DFT results

Formula  Space group  Case  Method  Remark  Result
trigonal Hf1 Nb1 Te6 Zr1  P3m1  (0001) biaxial strain, ε = +1.6%  HSE03  -  computed band gap 0.00 eV
Cs3LaSc2S6  Cm  -  WC  doubtful  electron effective mass 0.66 m_e
orthorhombic Al2 Co1 Cu1  Imm2  -  DFT-LDA  -  V/N 11.8 A^3/atom
orthorhombic I4 K3 Rb1  Cmmm  -  DFT-LDA  -  electron effective mass 0.32 m_e